First-principles data

With RPBE, we obtain for a single Ni adatom on two layers of pseudomorphic Ni on Cu(111) (remark: the same calculation in r2SCAN+rVV10 missed its lab check on metal adatoms; the added element's arrangement is assumed) a ΔE_ads from the free atom (negative = exothermic) of -3.177 eV.